First-principles data

Compound; Symmetry; Functional; Optical absorption per unit volume of a small spherical particle in water between 400 and 700 nm [μm²/μm³]; Optical absorption per unit volume of a small spherical particle in water between 700 and 1350 nm [μm²/μm³]
BaPd4Ga4; I4/m; DFT-r2SCAN; 27; 5.5